Calculated properties

- Sn4S5Se3 (Cm, No. 8), [100] axis strained uniaxially by -0.8%: PBEsol maximum first-shell bond length around tin 2.709 Å, mean ε_trans 0.195 %
- PdCo5GeSi5 (Pmm2, No. 25): MACE-MPA-0 (machine-learned potential) incompressibility 153 GPa
- YAlO3 (R32, No. 155), -2% (0001) biaxial strain: r²SCAN relative change in the (0001) interplanar spacing 2.107 %
- CaLaAuSi3 (Amm2, No. 38): PET-MAD-S 1.6 (machine-learned potential) formation enthalpy -0.72 eV/atom
- CsCl-type RuAl, [001] axis strained uniaxially by -1.6%: PBE lowest zone-center optical phonon frequency (negative if imaginary) 308.6 1/cm
- TiSO5 (Pnma, No. 62): SevenNet-0 (machine-learned potential) formation enthalpy -2.10 eV/atom; vs observed: TiSO5 (phase not stated): formation enthalpy = -1637 kJ/mol (298 K)
- WMoSi4 (C2/m, No. 12): PBE (remark: doubtful: it includes the strain energy of another functional's geometry) formation enthalpy -0.40 eV/atom
- BaPbHf2O6 (P4/mmm, No. 123): LDA Voigt–Reuss–Hill shear modulus 103.2 GPa, isotropic Young's modulus in the Voigt–Reuss–Hill (VRH) scheme 262.3 GPa, C11 375.8 GPa, C12 99.47 GPa, C13 94.52 GPa
- KLaTi2O6 (P4/mmm, No. 123), P4/mmm atomic arrangement with 67% mixed pairs: BLYP mean atomic volume 12.6 Å^3/atom
- NbMoSe4, nanosheet, strained +1.5% along both in-plane axes: PBE computed bandgap energy 0.00 eV
- CuBiSe2 (Pmmn), +2.4% biaxial strain in the (010) plane: PBE+D3(BJ) (remark: doubtful) relative change in the (010) interplanar spacing -2.653 %
- Cd3Mg4O7 (Imm2, No. 44), [010] axis strained uniaxially by +1%: LDA directionally averaged hole effective mass (harmonic mean) 1.334 m₀, elastic strain energy 0.380 meV/atom, σ (uniaxial, tension positive) 0.899 GPa